Calculations on LuScTa2O8 (space group C2) with DFT-r2SCAN yield a ρ of 8.606 g/cm3, a ⟨d_NN⟩ of 1.946 Å, an a-axis length of 6.831 Å, a lattice constant b of 10.71 Å, a length of lattice vector c of 4.979 Å and a ∠(a, c) of the conventional cell of 131.2 degrees.
Calculations on PdAl2 (space group Fm-3m) (+3.6% biaxial strain in the (001) plane) with DFT-r2SCAN yield a ρ of 5.023 g/cm3, a ⟨d_NN⟩ of 2.585 Å, a shortest center-to-vertex distance in the Pd coordination polyhedron of 2.585 Å, a maximum first-shell Pd–neighbour separation r_max of 2.585 Å and a (001) out-of-plane strain of -3.901 %.
With DFT-HSE06, we obtain for KBaHgAs (space group F-43m) a ρ of 5.764 g/cm3, a ⟨d_NN⟩ of 3.484 Å, an a-axis length of 8.045 Å and a mean K-site bond distance (CN = 8) of 3.484 Å.
Calculations on In3BO3 (space group P6_3/m) with DFT-r2SCAN yield a ρ of 5.583 g/cm3, a ⟨d_NN⟩ of 1.757 Å, an a-axis length of 8.740 Å, a length of lattice vector c of 3.626 Å and a mean In-site bond distance (CN = 3) of 2.427 Å.
With DFT-r2SCAN, we obtain for Al3P2As (space group Pmm2) a ρ of 2.830 g/cm3, a ⟨d_NN⟩ of 2.388 Å, an a-axis length of 3.920 Å, a lattice constant b of 11.77 Å, a length of lattice vector c of 5.540 Å and a mean Al-site bond distance (CN = 4) of 2.401 Å.
With DFT-HSE06, we obtain for Ga2MoWO8F2 (space group P-4m2) a ρ of 5.251 g/cm3, a ⟨d_NN⟩ of 1.805 Å, an a-axis length of 6.769 Å, a length of lattice vector c of 4.039 Å, a mean interatomic distance between molybdenum and its 4 nearest neighbouring atoms of 1.748 Å and a mean interatomic distance between tungsten and its 4 nearest neighbouring atoms of 1.764 Å.
Calculations on RbLaO2 (space group P6_3/mmc) with DFT-r2SCAN yield a ρ of 5.388 g/cm3, a ⟨d_NN⟩ of 2.597 Å, an a-axis length of 3.732 Å, a length of lattice vector c of 13.10 Å and a mean Rb-site bond distance (CN = 6) of 2.994 Å.
With DFT-HSE06, we obtain for AgCuGa2S2Te2 (space group C2) a ρ of 5.336 g/cm3, a ⟨d_NN⟩ of 2.440 Å, an a-axis length of 8.266 Å, a lattice constant b of 11.30 Å, a length of lattice vector c of 5.785 Å and a ∠(a, c) of the conventional cell of 133.5 degrees.